Calculated properties

At the r2SCAN on HSE06 geometries level, Pt_{i} in wurtzite GaN (charge +3, spin 1/2, about C1 symmetry, nucleus: Ga with 4 N at 1.82 to 2.22 Å, 1 Pt at 2.40 Å and 2 Ga at 2.63 to 2.73 Å, 2.4 Å from the atom with the most spin) (remark: this charge is never the stable one) shows a CQ(⁶⁹Ga) of -57.1 MHz and a net spin within the atom's Voronoi cell of -0.004 electrons.